Simulation summary

Y2S3 [R-3m], element: S | r²SCAN+D4 | surface sulfur vacancy formation energy: 4.64 eV
HfS2 [P6_3mc, hexagonal] | r²SCAN+D4 | surface sulfur vacancy formation energy: 4.36 eV